When NaSr2Cd2Sb3 in No. 62 is calculated with r2SCAN+rVV10 shifted to the HSE06 gap, the refractive index n (λ → ∞) is 3.41, the high-frequency dielectric constant is 11.6, the 589 nm refractive index is 4.16, the Δn(λ → ∞) is 0.083, the optical birefringence at 589 nm is 0.140 and the optical absorption edge at 1 μm⁻¹ (direct transitions only) is 1.03 eV.